## NiCl2(10-14), reaction Ni(tfac)2* → Ni vacancy + Ni(tfac)2(g) (tfac = trifluoroacetylacetonate) at a top Ni atom (originally bonded to 5 Cl), 1.44 nm² cell
r2SCAN+rVV10 results
remark: not checked against measurements; another spin state is close in energy
desorption energy (E$_{des}$) of the etch product: 2.30 eV

## interstitially incorporated O$_2$ molecule in amorphous-phase InGaZnO$_4$, void-adjacent site where it sits as triplet O$_2$ in charge state 0, neither O bonded to a metal
HISS results
remark: a learned potential made the glass; not checked against measurements, and a related check on crystals missed; one site in one model; includes a lasting rearrangement of the glass
E$_{CBM}$ - E(0/-2): 0.83 eV
E$_{CBM}$ - E(0/-1): 0.86 eV
E$_{CBM}$ - E(-1/-2): 0.80 eV

## cleavage of the Ru(CO)$_3$–PF$_3$ bond in gas-phase Ru(CO)$_3$(PF$_3$)
PBE0-D3(BJ)//ωB97X-D3(BJ) results
remark: not checked against measurements
bond cleavage energy at 0 K: 1.75 eV

## gas-phase reaction CH3C(CH2)OH → CH2C(CH2)OH + H
a collision-limit estimate on ωB97M(2)//PBE0-D3(BJ) with Lindemann falloff results
remark: not checked against measurements
upper-limit log10 k (k in s⁻¹) at 300 °C with 100 Pa of N$_2$ as bath gas: -17.9

## a stack of amorphous Ta2O5 between TiN(001) electrodes with 5.2 more O per nm², interface 2
r2SCAN results
remark: one small model of the interface; the same calculation in HSE06 failed its lab check on electron barriers
hole barrier Φ$_h$ (E$_F$ to oxide VBM): 2.07 eV

## PCl$_3$/RuAl(110), clean surface, intact molecule, surface coverage 1.00 nm^-2
r2SCAN+rVV10 results
remark: this method missed its lab check; at best metastable, as a reacted form is lower in r2SCAN+rVV10
adsorption energy E$_{ads}$ (negative = exothermic): -2.70 eV

## H-covered Al(111) at a coverage of 10.9 H atoms/nm², starting from the clean surface, removal of one surface atom as AlH(g), 0.83 nm² surface cell
RPBE//r2SCAN+rVV10 results
remark: not checked against measurements; a rebuilt layer, which a real surface needn't reach; an upper bound
lowest-energy removal cost among the sites examined, any ligands taken off the surface: 3.01 eV

## polar orthorhombic (Pca21) ZrO2 with Y on 3.12% of the cation sites, Ga on 3.12% of the cation sites and compensating vacancies on 1.56% of the O sites, stress-free, one quasi-random Zr30YGaO63 cell, uniform polarization reversal through the tetragonal structure
r2SCAN+rVV10 results
remark: this method missed its lab check; real films switch at far lower fields
forward-switching intrinsic E$_c$, from the steepest gradient of the energy–polarization path: 6.8 MV/cm
E$_c$ (intrinsic, max. path slope, backward): 5.6 MV/cm

## amorphous SiO2 with 4.1 OH per nm², etch step (*O)SiF3 + HF(g) + HF(g) → *OH + HF(g) + SiF4(g) (HF breaking the last Si-O back bond, with a second HF as the proton's relay; once the site has reacted with 2 HF), at a site where one Si atom starts bonded to F at 1.57, F at 1.57, F at 1.57, O at 1.59 Å, 1.45 nm² cell
rev-vdW-DF2//r2SCAN+rVV10 results
remark: r2SCAN+rVV10 missed its lab check on barriers; a higher saddle may lie on the way; a lower path may exist; one patch of a glass that a learned potential made; one site of one small amorphous model; the surface is metastable, as it has a lower form
ΔE‡ relative to the adsorbed state: 1.39 eV
transition-state energy relative to the separated reactants: 0.09 eV
barrier for the reverse step, starting from the adsorbed products: 0.67 eV
overall barrier including desorption (largest rise from any state to a later one): 1.39 eV

## heavily doped GaAs (F-43m) with 3.12% substitution of As by Te ([Te] = 6.9×10²⁰ cm⁻³), without spin-orbit coupling, periodic arrangement of neutral dopant atoms, undoped bulk r2SCAN cell dimensions
r2SCAN results
remark: not checked against measurements
cell volume times rms matrix element of the dopant potential between conduction states separated by 0.96 Å⁻¹ and lying 0.42 eV from the band edge: 31 eV Å³

## amorphous In-Ga-Zn oxide (In:Ga:Zn = 5:1:3), Ga atom (bonded to 4 O; 3.19 Å from the defect) at an O vacancy (charge +2; the missing O was bonded to 1 In, 1 Ga and 2 Zn; nearest metals Zn at 2.0 Å, Zn at 2.3 Å, In at 2.6 Å, Ga at 2.9 Å and Ga at 3.2 Å)
r2SCAN results
remark: not checked against measurements; a learned potential made the glass; includes a lasting rearrangement of the glass; without the cell's charged background, about 0.2 eV higher per unit of positive charge; with the core hole its sign may differ
initial-state gallium 1s core-electron binding energy minus its mean value in the film without defects: -0.24 eV
initial-state chemical shift of the Ga 1s XPS binding energy from the same atom's defect-free value: -0.18 eV

## rearranged model of F-containing a-HfO$_2$ with O replaced at an areal density of 5.0 nm⁻² by 2 F per O, reaction O(surface) + F2(g) → 2 F(surface) + 1/2 O2(g), 1.20 nm² surface cell
r2SCAN+rVV10 results
remark: not checked against measurements; a rebuilt layer, which a real surface needn't reach; one patch of a glass that a learned potential made
mean reaction energy between zero coverage and this coverage: -4.72 eV